First-principles data

| Crystal | Space group | Theory | Remark | Result |
|---|---|---|---|---|
| Tc$_3$Fe$_2$Si$_3$ | P6$_3$/mcm, No. 193 | DFT (r2SCAN) | - | site magnetic moment (max.) 2.19 Bohr magnetons; magnetization 0.00 T; absolute DOS spin polarization at E$_F$ 0.00 %; magnetic energy difference ΔE = E$_{other}$ − E$_{FM}$ (lowest-energy other order) -130 meV per magnetic atom |
| Be35MnSe36 | Cm | DFT (r2SCAN) | - | site magnetic moment (max.) 4.13 Bohr magnetons; magnetization 0.00 T; magnetic energy difference ΔE = E$_{other}$ − E$_{FM}$ (lowest-energy other order) -1 meV per magnetic atom |
| PbCrO(BO$_3$) | Pnma, No. 62 | r²SCAN+rVV10 | - | site magnetic moment (max.) 2.36 Bohr magnetons; magnetization 0.00 T; magnetic energy difference ΔE = E$_{other}$ − E$_{FM}$ (lowest-energy other order) -5 meV per magnetic atom |
| Ca$_{16}$Mg$_7$FeBi$_{16}$ | P1, No. 1 | r²SCAN+rVV10 | - | site magnetic moment (max.) 3.33 Bohr magnetons; magnetization 0.00 T; magnetic energy difference ΔE = E$_{other}$ − E$_{FM}$ (lowest-energy other order) -4 meV per magnetic atom |
| LaO(O2) | Cmcm | DFT (r2SCAN) | the magnetic order is undecided | site magnetic moment (max.) 0.33 Bohr magnetons; magnetization 0.00 T; magnetic energy difference ΔE = E$_{other}$ − E$_{FM}$ (lowest-energy other order) -1 meV per magnetic atom |
| Pr$_5$Si$_3$ | I4/mcm, No. 140 | DFT (r2SCAN) | 4f moments left out | site magnetic moment (max.) 0.36 Bohr magnetons; magnetization 0.05 T; absolute DOS spin polarization at E$_F$ 39 %; magnetic energy difference ΔE = E$_{other}$ − E$_{FM}$ (lowest-energy other order) 29 meV per magnetic atom |
| orthorhombic copper germanate | - | r²SCAN+rVV10 | - | site magnetic moment (max.) 0.69 Bohr magnetons; magnetization 0.00 T; magnetic energy difference ΔE = E$_{other}$ − E$_{FM}$ (lowest-energy other order) -24.1 meV per magnetic atom |
| Pb$_{23}$CrSn$_8$Te$_{32}$ | Cm, No. 8 | r²SCAN+rVV10 | - | site magnetic moment (max.) 3.91 Bohr magnetons; magnetization 0.02 T; absolute DOS spin polarization at E$_F$ 95 %; magnetic energy difference ΔE = E$_{other}$ − E$_{FM}$ (lowest-energy other order) 21 meV per magnetic atom |
| YTiP | P4/nmm, No. 129 | r²SCAN+rVV10 | - | site magnetic moment (max.) 0.18 Bohr magnetons; magnetization 0.11 T; absolute DOS spin polarization at E$_F$ 5 %; magnetic energy difference ΔE = E$_{other}$ − E$_{FM}$ (lowest-energy other order) 7 meV per magnetic atom |
| LiBa$_3$Ir$_2$O$_9$ | P6$_3$/mmc, No. 194 | DFT-PBEsol | - | site magnetic moment (max.) 0.43 Bohr magnetons; magnetization 0.00 T; absolute DOS spin polarization at E$_F$ 0.00 %; magnetic energy difference ΔE = E$_{other}$ − E$_{FM}$ (lowest-energy other order) -18 meV per magnetic atom |
| Cu32Hg15SnO64 | I-4 | r²SCAN+U | the magnetic order is undecided | site magnetic moment (max.) 0.09 Bohr magnetons; magnetization 0.01 T; absolute DOS spin polarization at E$_F$ 8 % |
| Ca$_3$NdMn$_4$O$_{12}$ | Pm, No. 6 | DFT (r2SCAN) | 4f moments left out | site magnetic moment (max.) 2.73 Bohr magnetons; magnetization 0.71 T; absolute DOS spin polarization at E$_F$ 100 %; magnetic energy difference ΔE = E$_{other}$ − E$_{FM}$ (lowest-energy other order) 6 meV per magnetic atom |
| MgCoGe | P4/nmm, No. 129 | DFT (r2SCAN) | the magnetic order is undecided | site magnetic moment (max.) 0.36 Bohr magnetons; magnetization 0.00 T; absolute DOS spin polarization at E$_F$ 0.00 %; magnetic energy difference ΔE = E$_{other}$ − E$_{FM}$ (lowest-energy other order) -1 meV per magnetic atom |
| NbSeS | Pnnm | r²SCAN+rVV10 | the magnetic order is undecided | site magnetic moment (max.) 0.45 Bohr magnetons; magnetization 0.15 T; absolute DOS spin polarization at E$_F$ 67 %; magnetic energy difference ΔE = E$_{other}$ − E$_{FM}$ (lowest-energy other order) 0.0 meV per magnetic atom |
| Ba$_8$PbNi$_7$F$_{32}$ | P1, No. 1 | r²SCAN+U | the magnetic order is undecided | site magnetic moment (max.) 1.74 Bohr magnetons; magnetization 0.03 T; magnetic energy difference ΔE = E$_{other}$ − E$_{FM}$ (lowest-energy other order) -23 meV per magnetic atom |
| Ti$_3$Al$_2$ | R-3m, No. 166 | DFT (r2SCAN) | - | site magnetic moment (max.) 0.76 Bohr magnetons; magnetization 0.21 T; absolute DOS spin polarization at E$_F$ 34 %; magnetic energy difference ΔE = E$_{other}$ − E$_{FM}$ (lowest-energy other order) 11 meV per magnetic atom |